Simulation summary

Q: What does r2SCAN meta-GGA give for Sr$_{4}$NiHg (F$\bar{4}$3m)?
A: The volume is 34.8 Å³ per atom.

Task: estimate the r2SCAN meta-GGA result for ThIrGa (P$\bar{6}$2m).
Answer: volume 20.6 Å³ per atom